First-principles data

[r²SCAN+rVV10] H-terminated Ge(110) (one H per surface Ge atom), etch step (*Ge)(*GeH)2Ge(OH) + H2O(g) + NH3(g) → (*GeH)2Ge(OH)2 + *GeH + NH3(g) (H2O breaking the Ge-Ge back bond, with NH3 as the proton's relay), 1.36 nm² cell: E_coads(with ZPE) − E_coads(without ZPE) for both molecules before reaction = 0.18 eV, zero-point contribution to ΔE_rxn from separated reactants to separated products = -0.02 eV
[r²SCAN+rVV10] (101) face of α-cristobalite (SiO2) bearing 4.9 single silanols (≡Si–OH) per square nanometre, reaction O-Al(acac)2* + H2O + H2O → O-Al(OH)(acac)* + Hacac + H2O (co-reactant's ligand exchange; following O-H* + Al(acac)3 → O-Al(acac)2* + Hacac; the grafted Al is bonded to one O of the surface), 1.63 nm² cell: zero-point correction to the co-adsorption energy of both molecules before reaction = 0.21 eV, change in zero-point energy from isolated reactants to isolated products = 0.09 eV